When MgZn3Y2Si4 (Fmmm) is calculated with HSE12, the volume is 18.1 Å^3/atom.